Calculated properties

According to DFT-r2SCAN, a neutral vacancy on the aluminum sublattice in CaPt₂AlGe (P4/nmm, tetragonal) (30 atoms per supercell) has a mean outward shift of the defect site's first shell of neighbours of 0.029 Å and a largest shift of a host atom of 0.051 Å.
According to DFT-r2SCAN, a neutral Bi vacancy (12-fold site) in Ba7Bi3O2 (I4/mmm) (24-atom cell) has a mean outward shift of the defect site's first shell of neighbours of 0.026 Å and a largest shift of a host atom of 0.039 Å.
According to DFT-r2SCAN, a neutral platinum-on-lanthanum antisite in La₂Pt₈P (Cm, monoclinic) (33 atoms per supercell) has a mean outward shift of the defect site's first shell of neighbours of -0.020 Å and a largest shift of a host atom of 0.231 Å.
At the DFT-r2SCAN level, a neutral Ag vacancy (site 2 of 3) in MgSc4Ag5 (P4/mmm) (40-atom cell) shows a mean outward shift of the defect site's first shell of neighbours of -0.043 Å and a largest shift of a host atom of 0.072 Å.
At the DFT-r2SCAN level, a neutral vacancy on the sulfur sublattice (site 3 of 6) in Zn₇S₆Se (R3m, rhombohedral) (42 atoms per supercell) shows a mean outward shift of the defect site's first shell of neighbours of -0.263 Å and a largest shift of a host atom of 0.561 Å.
At the DFT-r2SCAN level, a neutral Ti-on-Pd antisite in TiPdCuIn (F-43m) (32-atom cell) shows a mean outward shift of the defect site's first shell of neighbours of 0.040 Å and a largest shift of a host atom of 0.082 Å.
At the DFT-r2SCAN level, a neutral yttrium-on-lanthanum antisite in MgLa₂YO (P4/mmm, tetragonal) (30 atoms per supercell) shows a mean outward shift of the defect site's first shell of neighbours of -0.190 Å and a largest shift of a host atom of 0.190 Å.
According to r2SCAN+D3(BJ), a neutral tellurium-on-titanium antisite (next to 6 Se) in ZrTiSe₃Te (Pm, monoclinic) (24 atoms per supercell) has a mean outward shift of the defect site's first shell of neighbours of 0.143 Å and a largest shift of a host atom of 0.177 Å.
According to DFT-r2SCAN, a neutral vacancy on the silver sublattice (next to 9 Ag and 3 In) in Au₃Ag₅In₄ (P3m1, trigonal) (48 atoms per supercell) has a mean outward shift of the defect site's first shell of neighbours of -0.060 Å and a largest shift of a host atom of 0.150 Å.
According to DFT-r2SCAN, a neutral cobalt-on-calcium antisite in CaLaCo₄ (F4̄3m, cubic) (24 atoms per supercell) has a mean outward shift of the defect site's first shell of neighbours of -0.070 Å and a largest shift of a host atom of 0.175 Å.
At the DFT-r2SCAN level, a neutral vacancy on the tantalum sublattice in TaPd₅Al (P4/mmm, tetragonal) (28 atoms per supercell) shows a mean outward shift of the defect site's first shell of neighbours of -0.002 Å and a largest shift of a host atom of 0.050 Å.
At the DFT-r2SCAN level, a neutral vacancy on the rhodium sublattice (next to 10 Ni and 2 Rh) in Rh₃Ni₅ (I4̄m2, tetragonal) (32 atoms per supercell) shows a mean outward shift of the defect site's first shell of neighbours of -0.041 Å and a largest shift of a host atom of 0.111 Å.